According to LDA, SrCuSeF (space group P4/nmm) (+0.75% biaxial strain in the (001) plane) has a hole mass (harmonic mean over directions) of 0.589 m_e.